Calculated properties

Crystal & Functional & Remark & d(Nb–S) to the nearest neighbour at q = +1 [Å] & q_Bader(Nb), charge state +1 [e] & Overall spin moment when the charge is 0 [Bohr magnetons] & d(Nb–S) to the nearest neighbour at q = 0 [Å] & q_Bader(Nb), charge state 0 [e] & Overall spin moment when the charge is -1 [Bohr magnetons] \\
\hline
Nb_Mo–V_S complex in free-standing monolayer 2H-MoS₂ & HSE06 & such sites, shapes and spins missed their lab check & 2.38 & 1.62 & 1 & 2.40 & 1.61 & 0.0 \\